Computed values

Task: estimate the HSE06 hybrid DFT result for Li4Sr3Ge2N6 (C2/m).
Answer: calculated energy band gap 3.40 eV

Q: What does r2SCAN meta-GGA give for YCu$_2$ (Fmmm, #69) (nonmagnetic calculation)?
A: The calculated energy band gap is 0.00 eV.
As measured, YCu2 (Imma) has a band gap of 0 eV (a metal, no gap).

Q: What does HSE06 hybrid DFT give for NaCuHf$_2$Se$_5$ (Cmcm, #63)?
A: The calculated energy band gap is 1.31 eV.

Q: What does r²SCANh give for Rb$_2$PdAu$_2$(CN)$_4$ (C2/c, #15)?
A: The calculated energy band gap is 3.71 eV.

Q: What does HSE06 hybrid DFT give for CaI$_2$O$_8$ (P$\bar{1}$, #2)?
A: The calculated energy band gap is 3.05 eV.

Q: What does HSE06 hybrid DFT give for Cs$_2$HgTe$_4$ (I$\bar{4}$2d, #122)?
A: The calculated energy band gap is 1.58 eV.

Task: estimate the HSE06 hybrid DFT result for Pb$_2$TeCl$_2$ (P$\bar{3}$m1, #164).
Answer: calculated energy band gap 1.99 eV

Task: estimate the r²SCAN+U result for Ruddlesden-Popper Sr$_3$Cr$_2$O$_7$ (I4/mmm, #139).
Answer: calculated energy band gap 0.51 eV

Task: estimate the r²SCAN+U result for Tl$_2$CuFeF$_6$ (I4/mmm, #139).
Answer: calculated energy band gap 0.63 eV

Q: What does HSE06 hybrid DFT give for NdO(OH) (P2$_1$, #4) (remark: 4f levels left out)?
A: The calculated energy band gap is 5.61 eV.

Task: estimate the r2SCAN meta-GGA result for TlCdHfF7 (Cmcm).
Answer: calculated energy band gap 5.59 eV

Task: estimate the HSE06 hybrid DFT result for PbB$_2$O$_3$F$_2$ (P3, #143).
Answer: calculated energy band gap 6.87 eV

Task: estimate the HSE06 hybrid DFT result for CaTh$_2$I$_6$ (C2/m, #12).
Answer: calculated energy band gap 0.81 eV

Q: What does HSE06 hybrid DFT give for LuHCl$_2$ (P6$_3$/mmc, #194)?
A: The calculated energy band gap is 5.60 eV.

Task: estimate the HSE06+D3 result for Bi2AlS4Br (C2/m).
Answer: calculated energy band gap 2.44 eV

Q: What does HSE06 with spin-orbit coupling give for BiSiS$_3$ (P2$_1$/c, #14)?
A: The calculated energy band gap is 1.79 eV.